Computed values

[r²SCAN+rVV10, Reuss's bound at 300 K] Bi2Sn4Se7 in C2/m, #12: Reuss bulk modulus K_R at 300 K (r2SCAN) = 31.5 GPa
[r2SCAN] PrMo2Si2C in P4/mmm, #123, (103) facet: work function Φ = 3.5 eV
[r2SCAN] Mg2In7 in C2/m, #12, (11-3) facet: work function Φ = 3.8 eV
[HSE06] Ca3CdO4 in Pmmn, #59: magnetization M = 0.0 μB/atom
[r2SCAN] Pr3Sn5 in Cmcm, #63 (remark: 4f moments left out): magnetization M = 0.0 μB/atom
[r2SCAN] Sr2Nb5O9 in P4/mmm, #123: bulk modulus B = 198 GPa
[r²SCAN+rVV10] Cu2HgSiTe2Se2 in C2, #5: theoretical band gap = 0.2 eV
[r2SCAN] Sn2Te5 in R-3m, #166: calculated density = 6.47 g cm⁻³, decomposition energy ΔE_d (compound minus competing phases) = 50 meV/atom, cohesive energy of the solid = 2.66 eV per atom, density of states at the Fermi level = 0.17 per eV per atom
[r2SCAN] Mg4HgS5 in Cmc21, #36: magnetization M = 0.0 μB/atom
[r²SCAN+rVV10] stannite-type CuZn2GaS4: lattice thermal conductivity along the most conductive direction at 300 K (BTE, r2SCAN) = 18.31 W/m·K, increase in lattice thermal conductivity on isotopic purification at 300 K (dispersion-corrected r2SCAN) = 1.91 %
[PBEsol against the same mixture relaxed again] Zr4CuP in P4/mcc, compare: mixture: ΔE vs. competing-phase mixture (PBEsol) = 61 meV/atom
[r2SCAN] MgCdGe2P4 in I-4, #82: formation enthalpy = -0.3 eV per atom